Simulation summary

According to DD-PBE0 on HSE06 geometries, a Sc substitutional on Sn in rutile SnO₂ [P4₂/mnm] (charge 0, spin 1/2, about Cs symmetry, nucleus: Sc with 6 O at 2.02 to 2.26 Å, part of the defect, 2.26 Å from the atom with the most spin) (remark: not checked against measurements) has a CQ(⁴⁵Sc) of -21.3 MHz. At the DD-PBE0 on HSE06 geometries level, a defect pair of a C self-interstitial and a Sc substitutional on Si in 4H-SiC [P6₃mc] (4H polytype, charge 0, spin 1/2, on the quasi-cubic site of Si, about Cs symmetry, nucleus: Sc with 6 C at 2.09 to 2.61 Å, part of the defect, 2.34 Å from the atom with the most spin) (remark: not checked against measurements) shows a CQ(⁴⁵Sc) of -31.1 MHz. At the r2SCAN on HSE06 geometries level, a defect pair of a W substitutional on Hf and a Sc substitutional on Hf in m-HfO₂ (charge 0, spin 1/2, about C1 symmetry, nucleus: Sc with 7 O at 2.05 to 2.31 Å, part of the defect, 3.26 Å from the atom with the most spin) (remark: not checked against measurements) shows a CQ(⁴⁵Sc) of -13.1 MHz. According to DD-PBE0 on HSE06 geometries, Sc on Zr's site next to Ta on Zr's site in monoclinic ZrO2 [P21/c] (charge -1, spin 1/2, about C1 symmetry, nucleus: Sc with 7 O at 2.07 to 2.36 Å, part of the defect, 3.27 Å from the atom with the most spin) (remark: not checked against measurements) has a CQ(⁴⁵Sc) of -9.69 MHz. At the PBEsol on HSE06 geometries level, a defect pair of a Sc substitutional on Al and a Ca substitutional on Al in wurtzite AlN (charge 0, spin 1/2, about C1 symmetry, nucleus: Sc with 5 N at 2.01 to 2.88 Å, part of the defect, 4.0 Å from the atom with the most spin) (remark: not checked against measurements) shows a CQ(⁴⁵Sc) of -9.14 MHz. According to r2SCAN on HSE06 geometries, Sc on Ge's site in rutile GeO2 [P42/mnm] (charge 0, spin 1/2, about Cs symmetry, nucleus: Sc with 6 O at 1.96 to 2.16 Å, part of the defect, 2.16 Å from the atom with the most spin) (remark: not checked against measurements) has a CQ(⁴⁵Sc) of -21.6 MHz.